Computed values

[PBEsol on HSE06 geometries] SiO2 on the polar planes of GaN, N dangling bond (backed by three Ga) (charge 0; spin moment 1 μB; 1.0 Å into the GaN from the interface at the N face (000-1) of GaN; nearest its centre are N at 0.0 Å, Ga at 1.9 Å and Ga at 1.9 Å) in a stack (remark: atoms' shifts narrowly missed their lab check; one small model of the interface): initial-state O 1s binding-energy shift caused by the defect (one atom 3.0 Å from the defect's centre) = -0.02 eV, initial-state N 1s binding-energy shift caused by the defect (one atom 3.0 Å from the defect's centre) = -0.02 eV, initial-state N 1s binding-energy shift caused by the defect (one atom 3.1 Å from the defect's centre) = -0.04 eV, initial-state O 1s binding-energy shift caused by the defect (one atom 3.2 Å from the defect's centre) = -0.07 eV, initial-state N 1s binding-energy shift caused by the defect (mean over 3 atoms 3.2 Å from the defect's centre) = -0.03 eV, initial-state N 1s binding-energy shift caused by the defect (mean over 2 atoms 3.3 Å from the defect's centre) = -0.01 eV
[rev-vdW-DF2] surface reaction CHOH_ads → CH_ads + OH_ads at the Co/Si-terminated (110) surface of CoSi2 (remark: not checked against measurements): reaction energy (each species adsorbed separately) = -1.31 eV
[HSE06] manganese atom replacing tungsten in a free-standing 2H-WS2 monolayer (remark: such values missed their lab check): transition level above valence band (-1/-2) = 2.62 eV, transition level below conduction band (-1/-2) = -0.26 eV, transition level relative to the vacuum level (-1/-2) = -3.49 eV
[r2SCAN+rVV10] HCl on θ = 0.25 ML O (hcp hollows, 2×2) on Ru(0001), coverage 0.99 per nm², intact (remark: at best metastable, as a reacted form is lower in r2SCAN+rVV10): deformation energy of the surface = 0.05 eV, deformation energy of the adsorbate = 0.02 eV, interaction energy of the deformed adsorbate and surface = -0.81 eV, nonlocal dispersion term of the adsorption energy = -0.22 eV, zero-point energy change on adsorption = 0.05 eV, highest harmonic wavenumber of the adsorbate = 2489 cm-1
[r2SCAN] missing O atom near the interface of noncrystalline Al2O3 with the β-Ga2O3(-201) surface, 1.1 Å into the amorphous Al2O3 from interface 1, total charge +1, reaction: H in the O vacancy → the vacancy + H on a nearby anion (remark: one path at one site in one model; not checked against measurements): forward barrier = 2.19 eV
[r2SCAN ΔSCF on HSE06 geometries] o-HfO2(100) on a-Al2O3, Al atom (bonded to 5 O at 1.76 to 1.95 Å; 5.0 Å into the amorphous Al2O3 from the interface) in a stack (remark: atoms' shifts narrowly missed their lab check; one small model of the interface; the frozen core made Al's shifts 12% off in test molecules): core-level Al 2p binding-energy shift (relative to the mean line inside the amorphous Al2O3) = -0.06 eV
[r2SCAN+rVV10] isolated slab with 8 metal-atom layers built from bulk ferroelectric Pca21 ZrO2 in the (101) orientation, polar axis c, with 3 H2O taken up on each face and 1 × (H⁺ taken off on the positive face and H⁺ added on the negative face) per 37 Å² cell (remark: not checked against measurements): surface energy (mean of both faces, relative to the crystal and free H2O at 0 K) = -0.1 J/m2, energy relative to the bulk monoclinic (P21/c) phase and free H2O at 0 K = 4.2 meV per cation, energy of the crystal that it was cut from relative to the bulk monoclinic (P21/c) phase = 34.8 meV per cation, energy change from the bare film (per cell, taking up H2O, negative if favorable) = -10.409 eV
[transition-state theory on rev-vdW-DF2//r2SCAN+rVV10] α-cristobalite SiO2(101) slab with 4.9 single Si–OH groups per square nanometer of surface, reaction O-WF5* + H → O-WF4* + HF (ligand's removal by a hydrogen atom; following O-H* + WF6 → O-WF5* + HF; the grafted W is bonded to one O of the surface), 1.63 nm² cell (remark: not checked against measurements): log10 of the rate of crossing the barrier in s⁻¹ (from the gas at 1 Torr, per free site, 100 °C) = 2.4, log10 of the rate of crossing the barrier in s⁻¹ (from the gas at 1 Torr, per free site, 200 °C) = 3.1, log10 of the rate of crossing the barrier in s⁻¹ (from the gas at 1 Torr, per free site, 300 °C) = 3.5, log10 of the rate of crossing the barrier in s⁻¹ (from the gas at 1 Torr, per free site, 400 °C) = 3.9
[LAK on r2SCAN geometries] InGaZnO4 (amorphous), O atom (bonded to 2 In, 1 Ga and 1 Zn; to 1 In, 1 Ga and 1 Zn without the defect; 2.60 Å from the defect) at an O vacancy holding two H (charge +2; as one H on metal and a hydroxyl; the missing O was bonded to 3 In and 1 Zn; nearest metals In at 2.0 Å, In at 2.3 Å, In at 2.4 Å, Zn at 2.4 Å and Zn at 3.0 Å) (remark: such values missed their lab check; a learned potential made the glass; the sign means little, as η is near 1): quadrupole coupling C_Q of ¹⁷O = -2.44 MHz
[r2SCAN+rVV10] amorphous Ta2O5 film surface with an areal OH density of 4.7/nm², full inhibitor layer of trimethoxy(propyl)silane (bound by Si(nPr)(OMe)3 + H* → SiC5H13O2* + CH4O), 1.27 nm² cell, 1.6 molecules per nm² (remark: one patch of a glass that a learned potential made; the slab has a lower form): diameter of the widest opening once the most weakly held molecule is removed = 7.3 Å, fraction of the surface covered by the molecules' van der Waals spheres = 0.65, diameter of the widest opening = 4.7 Å, mean height of the molecules' top atoms above the surface = 3.6 Å
[r2SCAN] GaP, native P interstitial (P_i), charge +1, atom: Ga with 3 P at 2.22 to 2.26 Å, 2.2 Å from the defect: Bader charge of Ga (ground state) = 0.72 e, change in the Bader charge of Ga (from the perfect crystal) = -0.08 e
[optB88-vdW on rev-vdW-DF2 geometries] unmodified copper (100), ordered monolayer of the phosphonic acid C12H11O3P (R-PO(OH)2 → RPO3H* + ½ H2, R = biphenyl-4-yl), 3.94 molecules per nm², 2 per cell (remark: this kind of calculation missed its lab check; such changes were mostly too negative; noisy by about 0.05 eV): change in work function on coating = -1.69 eV
[B2GP-PLYP-D3(BJ)//ωB97X-D3(BJ)] gas-phase electron-impact dissociative ionization IrCl(CO)2 + e⁻ → CO⁺ + IrCl(CO) + 2e⁻ (remark: not checked against measurements; includes a large, rough spin-orbit shift): thermochemical threshold energy at 0 K = 16.84 eV
[HSE06 on r2SCAN geometries] amorphous Ga2O3, O atom (bonded to 3 Ga; 2.85 Å from the defect) at an O vacancy holding two H (charge +2; as one H on metal and a hydroxyl; the missing O was bonded to 3 Ga; nearest metals Ga at 1.8 Å, Ga at 1.9 Å, Ga at 2.2 Å, Ga at 2.8 Å and Ga at 2.9 Å) (remark: such values missed their lab check; a learned potential made the glass): quadrupole coupling C_Q of ¹⁷O = 6.47 MHz
[PBE0-D3(BJ)//ωB97X-D3(BJ)] gas-phase DEA with rearrangement of the fragment anion (e⁻ + Rh(NH2)(OAc)2 → Rh(NH2)(OAc)⁻ + OAc) (remark: not checked against measurements): thermochemical threshold energy at 0 K = 1.44 eV
[r2SCAN+rVV10] polar orthorhombic (Pca21) HfO2 with Gd on 6.25% of the cation sites and compensating vacancies on 1.56% of the O sites, (111) film at -1% biaxial strain, one quasi-random Hf30Gd2O63 cell, single domain, axis 1 the long one and 3 along the polarization as counted from fluorite: clamped-ion piezoelectric constant e33 = 0.59 C/m², internal-strain part of the piezoelectric constant e33 = -2.09 C/m², clamped-ion elastic constant C33 = 453 GPa